Simulation summary

| Formula | Symmetry | Functional | Result |
|---|---|---|---|
| Zn2AsI | I-42d | r²SCAN+rVV10 shifted to the HSE06 gap | n∞ 2.60; ε∞ 6.77; refractive index at a wavelength of 589 nm 2.86; birefringence in the long-wavelength limit 0.006; birefringence at a wavelength of 589 nm 0.010; photon energy at which the direct absorption coefficient reaches 1 μm⁻¹ 2.35 eV |
| PdSeO3 | P21/m | r²SCAN+rVV10 shifted to the HSE06 gap | n∞ 2.12; ε∞ 4.51; refractive index at a wavelength of 589 nm 2.21; birefringence in the long-wavelength limit 0.211; birefringence at a wavelength of 589 nm 0.262; Abbe value 16 |